First-principles data

Within r2SCAN, monoclinic intermetallic CoRh2Pd12 (C2/m, monoclinic) is found to have an average bond length from Rh to its 12 closest atoms of 2.718 Å and an average bond length from Co to its 12 closest atoms of 2.711 Å.

monoclinic intermetallic VCr2Co3Rh2 (C2/m, monoclinic) was studied in PBEsol, where its average bond length from Rh to its 12 closest atoms equals 2.535 Å and its average bond length from Co to its 12 closest atoms equals 2.535 Å.